Computed values

rhombohedral Ni in R-3m, neutral vacancy, biaxial ε∥ = +1.6% on (111), 27 atoms/cell
functional: PBE
DOS within ~0.4 eV of EF: 1.568 states/eV per atom
electron spin polarization in an energy window around EF: -72.07 %
net magnetic moment of the simulation cell (spin only): 17.4 Bohr magnetons
highest spin magnetic moment among all atomic sites: 0.750 Bohr magnetons

cubic Ru3Ta in Pm-3m, neutral Ru-site vacancy, 32-site supercell
functional: PBE
DOS within ~0.4 eV of EF: 1.073 states/eV per atom

HfZrN2 in I41/amd
functional: PBE
DOS within ~0.4 eV of EF: 0.320 states/eV per atom

orthorhombic CSi2 in Imm2, neutral Si-site vacancy (next to 4 Si), 30-site supercell
functional: AM05
DOS within ~0.4 eV of EF: 0.104 states/eV per atom

monoclinic Au3CuSn4 in P2/m, substitutional Ga impurity at the Au site (site 1 of 3), 16.7% Ga substitution
functional: BLYP
remark: doubtful: the k-mesh, or the interpolation on it, may be too coarse
DOS within ~0.4 eV of EF: 0.383 states/eV per atom

hexagonal CNb in P63/mmc
functional: PBE
DOS within ~0.4 eV of EF: 0.484 states/eV per atom

orthorhombic NiSi2Ti in Pmmm
functional: r2SCAN
DOS within ~0.4 eV of EF: 0.477 states/eV per atom

tetragonal AgHgLi6 in P4/mmm
functional: PW91
DOS within ~0.4 eV of EF: 0.404 states/eV per atom